First-principles data

Task: estimate the HSE06 hybrid DFT result for the mercury vacancy (V(Hg)) in mercury zinc sulfide HgZnS₂ (P-4m2, #115) (remark: further charges may be stable).
Answer: trap level Et − Ev (+2/0) 0.55 eV, trap depth Ec − Et (+2/0) 0.99 eV, trap level Et − Ev (0/-2) 0.72 eV and trap depth Ec − Et (0/-2) 0.82 eV

Task: estimate the r²SCAN with HSE06 band edges result for indium-site tin (Sn(In)) in intermetallic ZrAuIn (F-43m, #216) (in the growth that favours it most) (remark: Its formation energy is below zero at every Fermi level, so either the crystal takes up this defect in bulk, or a competing phase that would limit it isn't listed).
Answer: formation energy in the +1 charge state with the Fermi level at the valence band maximum -0.79 eV and formation energy in the 0 charge state with the Fermi level at the valence band maximum -0.12 eV

Q: What does HSE06 hybrid DFT give for a (001)-oriented surface of Al₂Ge₂O₇ (P2₁/c, #14) (terminated by half a plane of O over O, from the bulk band edges)?
A: The electron affinity is 4.4 eV.

Q: What does r2SCAN meta-GGA give for a (001)-oriented surface of Sc₄AsS₂ (Cmcm, #63) (terminated by half a plane of ScAs over Sc)?
A: The vertical relaxation of surface scandium (negative towards the centre of the slab) is -0.06 Å and the vertical relaxation of surface arsenic (negative towards the centre of the slab) is -0.38 Å.

Task: estimate the r²SCAN with HSE06 band edges result for an interstitial hydrogen atom (Hᵢ) in strontium copper oxide SrCu₂O₂ (I4₁/amd, #141).
Answer: N_unpaired (q = +1) 0.00, N_unpaired (q = 0) 1 and N_unpaired (q = -1) 0.00

Q: What does DD-RSH-CAM give for sulfur-site fluorine (F(S)) in cadmium sulfide CdS (P6₃mc, #186) (site 2b at 1/3 2/3 0.44) (remark: further charges may be stable)?
A: The trap level Et − Ev (+1/-1) is 2.71 eV and the trap depth Ec − Et (+1/-1) is 0.07 eV.

Q: What does r2SCAN meta-GGA give for a (010)-oriented surface of tantalum aluminum carbide Ta₃AlC (Cmcm, #63) (terminated by Al over 2 Ta)?
A: The vertical relaxation of surface aluminum (negative towards the centre of the slab) is 0.03 Å.

Q: What does HSE06 hybrid DFT give for an interstitial hydrogen atom (Hᵢ) in Tb₃ONSe₂ (C2/m, #12) (remark: 4f levels left out)?
A: The trap level Et − Ev (+1/-1) is 2.18 eV and the trap depth Ec − Et (+1/-1) is 0.75 eV.